Simulation summary

According to DFT-r2SCAN, an O atom (bonded to 1 In and 2 Ga; 3.46 Å from the defect) at an O vacancy holding two H (charge +2; as one H on metal and a hydroxyl; the missing O was bonded to 3 In and 1 Ga; nearest metals In at 2.0 Å, In at 2.2 Å, Ga at 2.4 Å, In at 2.8 Å and In at 3.8 Å) in amorphous oxide of In and Ga in the atomic ratio 1:1 (remark: not checked against measurements; a learned potential made the glass; without the cell's charged background, about 0.2 eV higher per unit of positive charge; with the core hole its sign may differ) has an initial-state ΔBE(O 1s) vs. the O mean in the defect-free film of -0.34 eV and an O 1s binding energy shift without final-state effects, relative to the same atom in the absence of the defect of 0.12 eV.
According to TASK, an O vacancy with added N near the interface of amorphous HfO2 on amorphous InGa3Zn2O8 (1.4 Å into the amorphous InGa3Zn2O8 from interface 1) (remark: one site in one model; the passivant doesn't stay bonded at the defect; includes a wider rearrangement of the stack; its depth differs with its charge; the same calculation in HSE06 missed its lab check) has a (+5/+4) charge transition level above the VBM of amorphous InGa₃Zn₂O₈ of 1.40 eV.
According to HSEsol, the (Al(Si)–Hᵢ) defect complex in tetragonal zirconium silicate (ZrSiO₄) (space group I4₁/amd, tetragonal) (minimum-energy configuration at every charge state) (remark: not checked against measurements) has a (+/0) charge transition level above the VBM of 0.21 eV, a d(ET − EV)/dp, +1/0 level of -2 meV/GPa and a pressure coefficient of the energy separation from the (+1/0) level up to the CBM of 28 meV/GPa.
At the HISS level, N on O's site near the interface of amorphous Al2O3 on amorphous InGaZnO4 (5.2 Å into the amorphous Al2O3 from interface 2, at a site bonded to 3 Al) (remark: one site in one model; shallow levels aren't counted; a nearby site is lower; a lower state of another sort isn't counted; includes a wider rearrangement of the stack; a more oxidized form may be more stable) shows a q(EF = E_VBM), a-InGaZnO₄ of 5 e and a stable charge q with the Fermi energy at the amorphous InGaZnO₄ conduction-band edge of -1 e.
According to DFT-r2SCAN, yttrium diffusion via vacancies in orthorhombic rhodium silicide (RhSi) (space group Pnma, orthorhombic) (substitutional on the Rh site, paired with a Rh vacancy, b < a < c setting) has a QTAIM charge of Y in the ground-state configuration of 1.71 e, a magnetic moment of Y in the lowest-energy state of 0 Bohr magnetons, a ΔV_rel (ground state) of 6.2 Å³, a closest Y-Rh contact in the lowest-energy structure of 2.70 Å and a closest Y-Si contact in the lowest-energy structure of 2.86 Å.
According to DFT-r2SCAN, a Zn atom (neighbours O at 1.92, 1.97, 1.99 and 2.04 Å; nearest metal Ga at 2.87 Å; 5.03 Å from the defect) at an O vacancy holding one H (charge 0; as H on metal; the missing O was bonded to 1 Ga and 2 Zn; nearest metals Ga at 1.8 Å, Zn at 1.9 Å, Zn at 1.9 Å, Zn at 3.2 Å and Zn at 3.3 Å) in amorphous Ga-Zn oxide (Ga:Zn = 1:5) (remark: a learned potential made the glass; it may ionize in a larger cell; this form is never the stable one in HSE06) has a spin-up minus spin-down s-electron count in the atomic PAW sphere of 0.004 electrons, a p component of the local spin magnetization in the PAW sphere of 0.002 electrons and an on-site d spin population (PAW sphere) of 0.002 electrons.
At the HSE06 on r2SCAN geometries level, interstitial W in a bond-switching model of normal-density amorphous SiO₂ (total cell charge 0, mean over cells of the lowest-energy site) (remark: not checked against measurements; the glass is a bond-switching model) shows a formation energy with μ_W set to the energy of an isolated W atom of -1.68 eV.
At the harmonic transition-state theory on RPBE//rev-vdW-DF2 level, the splitting of Al(C₂H₅)₂F* into Al(C₂H₅)F* and C₂H₅* on the NiAl(100) surface with aluminum as the outermost layer (remark: no saddle, as the path falls straight to the products) shows a log10 of the forward rate coefficient in s⁻¹ at 200 °C of 13.0, a log10 of the forward rate coefficient in s⁻¹ at 300 °C of 13.0, a log10 of the forward rate coefficient in s⁻¹ at 400 °C of 13.0, a common logarithm of the rate constant of the back reaction in s⁻¹ per site, at 300 °C and unit coverages of 5.6 and a log10 of the probability of reaction per surface impingement from the gas at 300 °C of 0.0.
According to harmonic transition-state theory on r2SCAN+rVV10//rev-vdW-DF2, the reaction Cu(CH3CH(CH2)CH3)* + H* → Cu* + CH3CH(CH3)CH3* on Al/Cu-terminated θ-CuAl2(101) (remark: the same calculation in rev-vdW-DF2 missed its lab check on barriers; the barrier may be far too high, as the path may not begin at the reactant's lowest pose; the path may not begin at the reactant's pose) has a common logarithm of the rate constant of the back reaction in s⁻¹ per site, at 300 °C and unit coverages of 1.1.
According to PBEsol on r2SCAN geometries, the point defect K(Nb) in hexagonal niobium diboride (NbB₂) (space group P6/mmm, hexagonal) (remark: not checked against measurements) has a dissolution energy of K with elemental bulk K and Nb as reference states of 5.36 eV.
According to DD-PBE0 on HSE06 geometries, the (Cl(C)–Ti(Si)) defect complex in 4H-silicon carbide (4H polytype, charge +1, spin 1, on the quasi-cubic site of C and the quasi-cubic site of Si, about Cs symmetry, nucleus: Si with 3 C at 1.83 to 1.84 Å and 2 Si at 2.61 to 2.62 Å, 4.14 Å from the atom with the most spin) (remark: the ground state is unsure; the isotropic part lacks core polarization) has a ²⁹Si isotropic hyperfine coupling constant of -58.1 MHz and an A_dip(²⁹Si) (A∥ = A_iso + 2A_dip) of -25.5 MHz.
According to HISS, the point defect F(O) in rutile (titanium dioxide) (total spin moment of 0 μB in the +1 charge state and 1 μB in the 0 charge state) (remark: depends on the cell's size; this method missed its lab check) has a (+/0) charge transition level above the VBM of 3.35 eV and a donor ionization energy (+/0) of 0.81 eV.